LDA on r2SCAN+rVV10 geometries run on a free-standing (011) film of 8 cation layers cut from polar orthorhombic (Pca21) Hf0.5Zr0.5O2, polar axis c, Hf and Zr in alternate planes, 1×2 cell, with 3 × (OH⁻ added on the positive face and H⁺ added on the negative face) per 75 Å² cell (remark: not checked against measurements; it may have no barrier to the lower form; sensitive to the arrangement of H; only metastable) finished: vacuum-level shift on going from the negatively to the positively polarised face = 0.03 eV
HSE06 on r2SCAN+rVV10 geometries run on a free-standing (001) film of 6 cation layers cut from polar orthorhombic (Pca21) HfO2, polar axis c, with 1 × (F⁻ added on the positive face and H⁺ added on the negative face) per 26 Å² cell (remark: not checked against measurements; sensitive to the arrangement of H) finished: vacuum-level shift on going from the negatively to the positively polarised face = -0.02 eV
r2SCAN+rVV10 run on a free-standing (111) film of 5 cation layers cut from polar orthorhombic (Pca21) ZrO2, polar axis c, at -3% biaxial strain, with 1 × (OH⁻ added on the positive face and H⁺ added on the negative face) per 43 Å² cell (remark: not checked against measurements; sensitive to the arrangement of H) finished: vacuum-level shift on going from the negatively to the positively polarised face = -0.08 eV
r2SCAN on r2SCAN+rVV10 geometries run on a free-standing (0001) film of 4 cation layers cut from wurtzite (P63mc) AlN, 2×2 cell, with 3 × (OH⁻ added on the positive face and H⁺ added on the negative face) per 33 Å² cell (remark: not checked against measurements; sensitive to the arrangement of H) finished: vacuum-level shift on going from the negatively to the positively polarised face = 1.24 eV
r2SCAN on r2SCAN+rVV10 geometries run on wurtzite GaN (0001) slab model (space group P63mc, 2 cation layers, no substrate), 2×2 supercell, 3 OH⁻ adsorbed on the positive surface and as many H⁺ on the negative surface per 35 Å² cell (remark: not checked against measurements; sensitive to the arrangement of H) finished: vacuum-level shift on going from the negatively to the positively polarised face = 2.35 eV